- the reaction CH3OH* + O* → CH3O* + OH* on Ru(0001): harmonic transition-state theory on r²SCAN+rVV10//rev-vdW-DF2 (remark: the same calculation in rev-vdW-DF2 missed its lab check on barriers) log10 of the forward rate constant in s⁻¹ at 200 °C, per site at unit coverages 7.8, log10 of the forward rate constant in s⁻¹ at 300 °C, per site at unit coverages 8.6, log10 of the forward rate constant in s⁻¹ at 400 °C, per site at unit coverages 9.1, 300 °C reverse rate constant per site at unit coverages, log10(k/s⁻¹) 9.0
- HBr(a) → Br(a) + H(a) dissociation step on the Mo(111) facet: harmonic transition-state theory on optB88-vdW//rev-vdW-DF2 (remark: the same calculation in rev-vdW-DF2 missed its lab check on barriers; the saddle is mainly another motion than the bond's breaking) log10 k_fwd (s⁻¹) at 200 °C 12.5, log10 k_fwd (s⁻¹) at 300 °C 12.6, log10 k_fwd (s⁻¹) at 400 °C 12.7, 300 °C reverse rate constant per site at unit coverages, log10(k/s⁻¹) -9.1, base-10 logarithm of the reactive sticking coefficient at 300 °C 0.0